PBEsol on HSE06 geometries run on wurtzite AlN (P63mc), Hf on Al's site next to interstitial H, charge -1, spin 1/2, about C1 symmetry, nucleus: Al with 4 N at 1.88 to 1.95 Å, 3.01 Å from the atom with the most spin finished: quadrupole coupling eQVzz/h of ²⁷Al = -2.54 MHz, net spin on the atom (in its Voronoi cell) = 0.120 electrons